{"compound": "Sn3Ge2Si", "space_group": "#156", "system": "substitutional Bi impurity at the Sn site (Bi_Sn) (next to 3 Ge and 1 Sn), sublattice concentration 1/12", "method": "WC", "remark": "doubtful: it includes the strain energy of another functional's geometry", "ΔE_sub [eV]": 0.79}
{"compound": "YPtSb", "space_group": "F-43m", "system": "Pb substituting for Sb, 1 in 8", "method": "PBEsol", "remark": "doubtful: it includes the strain energy of another functional's geometry", "ΔE_sub [eV]": 1.13}
{"compound": "Al6Ni4HfBa", "space_group": "#191", "system": "substitutional Co impurity at the Ni site (Co_Ni) (site 1 of 2), sublattice concentration 1/12", "method": "PBEsol", "ΔE_sub [eV]": 0.64}
{"compound": "NiAs-type ZrTe", "space_group": "#194", "system": "substitutional Hf impurity at the Zr site (Hf_Zr), sublattice concentration 1/18", "method": "revPBE", "remark": "doubtful: it includes the strain energy of another functional's geometry", "ΔE_sub [eV]": 0.59}
{"compound": "rutile SnO2", "system": "substitutional F impurity at the O site (F_O), +2% biaxial strain in the (001) plane, 1/16 doping", "method": "LDA", "remark": "doubtful: it includes the strain energy of another functional's geometry", "ΔE_sub [eV]": -0.42}
{"compound": "delafossite CuYO2", "space_group": "#166", "system": "substitutional Zn impurity at the Cu site (Zn_Cu), sublattice concentration 1/7", "method": "PBE", "remark": "doubtful: it includes the strain energy of another functional's geometry", "ΔE_sub [eV]": 0.88}
{"compound": "SnZrO4", "space_group": "#164", "system": "substitutional Cl impurity at the O site (Cl_O) (next to 3 Sn), sublattice concentration 1/16", "method": "SevenNet-l3i5+D3(BJ) (machine-learned potential)", "ΔE_sub [eV]": 1.65}
{"compound": "HgCdBr4", "space_group": "#115", "system": "substitutional Li impurity at the Cd site (Li_Cd), +2% biaxial strain in the (001) plane, 1/4 doping", "method": "PBE+D3(BJ)", "ΔE_sub [eV]": 0.23}
{"compound": "beta-InSe", "space_group": "#194", "system": "substitutional Sn impurity at the In site (Sn_In), sublattice concentration 1/16", "method": "r2SCAN+rVV10", "ΔE_sub [eV]": 1.49}
{"compound": "ScAlO3", "space_group": "R32", "system": "N substituting for O (next to 2 Al and 2 Sc), 1 in 24", "method": "SevenNet-l3i5 (machine-learned potential)", "ΔE_sub [eV]": 4.93}
{"compound": "Ga2InAlO6", "space_group": "#146", "system": "substitutional Hg impurity at the Al site (Hg_Al), sublattice concentration 1/4", "method": "r²SCAN", "ΔE_sub [eV]": 9.62}
{"compound": "Ge3Si3P4As2", "system": "substitutional Se impurity at the As site (Se_As) (next to 2 Ge and 1 Si) in a sheet, sublattice concentration 1/6", "method": "PET-OMat-S (machine-learned potential)", "ΔE_sub [eV]": -0.06}
{"compound": "TiZrPb2O6", "space_group": "#99", "system": "substitutional Nb impurity at the Zr site (Nb_Zr), sublattice concentration 1/4", "method": "PBE", "remark": "doubtful: it includes the strain energy of another functional's geometry", "ΔE_sub [eV]": 2.28}
{"compound": "t-ZrO2", "system": "substitutional Hf impurity at the Zr site (Hf_Zr), sublattice concentration 1/8", "method": "PET-OMat-S (machine-learned potential)", "ΔE_sub [eV]": -0.27}
{"compound": "Al5Mo", "space_group": "#182", "system": "substitutional Si impurity at the Al site (Si_Al) (site 2 of 3), sublattice concentration 1/30", "method": "LDA", "remark": "doubtful: it includes the strain energy of another functional's geometry", "ΔE_sub [eV]": 0.50}
{"compound": "AlIn4P3Sb2", "space_group": "#8", "system": "substitutional Sn impurity at the Sb site (Sn_Sb) (next to 3 Al and 1 In), sublattice concentration 1/6", "method": "PBE", "remark": "doubtful: it includes the strain energy of another functional's geometry", "ΔE_sub [eV]": 1.06}
{"compound": "antiperovskite PbCa3O", "system": "substitutional Cd impurity at the Pb site (Cd_Pb), sublattice concentration 1/8", "method": "r²SCAN", "remark": "doubtful", "ΔE_sub [eV]": 1.73}
{"compound": "Hf4CoIr3Sb4", "space_group": "P-43m", "system": "Bi substituting for Sb, 1 in 8", "method": "r²SCAN", "ΔE_sub [eV]": 1.09}
{"compound": "PtHfSi", "space_group": "#62", "system": "substitutional In impurity at the Si site (In_Si), sublattice concentration 1/8", "method": "MACE-MPA-0 (machine-learned potential)", "ΔE_sub [eV]": 2.06}
{"compound": "Al4PAs2Sb", "space_group": "#6", "system": "substitutional Te impurity at the Sb site (Te_Sb), sublattice concentration 1/4", "method": "AM05", "remark": "doubtful: it includes the strain energy of another functional's geometry", "ΔE_sub [eV]": 0.37}
{"compound": "GeSiN2O", "space_group": "#8", "system": "substitutional F impurity at the O site (F_O) (next to 2 Ge), sublattice concentration 1/6", "method": "WC", "remark": "doubtful: it includes the strain energy of another functional's geometry", "ΔE_sub [eV]": 1.49}
{"compound": "ZrTi2N3", "space_group": "I4/mmm", "system": "Sn substituting for Ti, 1 in 10", "method": "PET-MAD-S 1.6 (machine-learned potential)", "ΔE_sub [eV]": 5.75}
{"compound": "V3B2", "space_group": "P4/mbm", "system": "Ti substituting for V (6-fold site), 1 in 18", "method": "MACE-MPA-0 (machine-learned potential)", "ΔE_sub [eV]": -0.02}
{"compound": "TaNbN2", "space_group": "Cmc21", "system": "Ti substituting for Ta, 1 in 8", "method": "PBEsol", "ΔE_sub [eV]": -0.55}
{"compound": "Ge3Si", "space_group": "#115", "system": "substitutional Ga impurity at the Si site (Ga_Si), sublattice concentration 1/16", "method": "PBEsol", "remark": "doubtful", "ΔE_sub [eV]": 0.05}
{"compound": "bcc Ta", "system": "substitutional vanadium, sublattice concentration 1/32", "method": "PBEsol", "ΔE_sub [eV]": 0.22}
{"compound": "ReMoS3Se", "space_group": "#156", "system": "substitutional P impurity at the Se site (P_Se), -3% biaxial strain in the (0001) plane, 1/4 doping", "method": "PET-MAD-S 1.6 (machine-learned potential)", "remark": "doubtful: it includes the strain energy of another functional's geometry", "ΔE_sub [eV]": -0.48}
{"compound": "diamond (C)", "system": "substitutional N (N_C), sublattice concentration 1/54", "method": "LDA", "remark": "doubtful: it includes the strain energy of another functional's geometry", "ΔE_sub [eV]": 3.49}
{"compound": "WTaS4", "space_group": "#187", "system": "substitutional La impurity at the Ta site (La_Ta), sublattice concentration 1/4", "method": "r2SCAN+D3(BJ)", "ΔE_sub [eV]": 1.96}
{"compound": "Sn2CdO3", "space_group": "#12", "system": "substitutional N impurity at the O site (N_O) (next to 1 Cd and 3 Sn), sublattice concentration 1/18", "method": "r2SCAN+D3(BJ)", "ΔE_sub [eV]": 3.64}
{"compound": "C15 Ni2Zr", "system": "substitutional Hf impurity at the Zr site (Hf_Zr), sublattice concentration 1/8", "method": "PET-OMAD-S (machine-learned potential)", "ΔE_sub [eV]": -0.16}
{"compound": "SiO2", "space_group": "#1", "system": "substitutional N impurity at the O site (N_O) (site 3 of 8), sublattice concentration 1/16", "method": "r²SCAN", "remark": "doubtful: it includes the strain energy of another functional's geometry", "ΔE_sub [eV]": 5.34}